* ZrPt8 [I4/mmm, tetragonal]: EAM (force field) mean atomic volume 16.0 Å^3/atom
* LuTaS4 [C2/c, monoclinic], +1% [001] uniaxial strain: optB88-vdW mean atomic volume 21.0 Å^3/atom